First-principles data

## monoclinic ordered Sc0.8In0.2N (C2/m)
PBEsol results
atomic volume: 11 Å³/atom